Computed values

Q: What does r2SCAN give for neutral scandium on the zinc site (site 1 of 2) in BiO6ScZn2 (R3) (40-atom cell, from the pure elements)?
A: The formation energy is -5.46 eV.

Q: What does PBEsol give for the CoMo2NiSi2(11-20) surface (R3m) (5.8 Å film)?
A: The theoretical band gap is 0.00 eV.

Task: estimate the r2SCAN result for palladium-site indium in NiPdScSi3 (C2/m) (1 in 8).
Answer: density of states within about 0.4 eV of the Fermi level 0.348 states/eV per atom

Q: What does PBEsol give for germanium-site tin (site 1 of 2) in CGe3Si4 (P-4m2) (1 in 12)?
A: The substitution energy is 0.96 eV.

Task: estimate the BEEF-vdW result for a thin film exposing the (11-20) face of AgHfZn (about 9 Å thick, with Au for the outermost Ag).
Answer: work function 4.77 eV

Q: What does PBEsol give for copper-site lithium in As2CuU (P4/nmm) (1 in 8)?
A: The substitution energy is -0.59 eV.

Task: estimate the GAM result for arsenic-site platinum in luzonite (AsCu3S4) (1 in 4).
Answer: density of states within about 0.4 eV of the Fermi level 0.302 states/eV per atom

Task: estimate the r2SCAN result for copper-site vanadium in 2H-CuO2Sc (P63/mmc) (5.56% V).
Answer: net spin moment of the cell 2 μB and largest spin moment on one atom 1.459 μB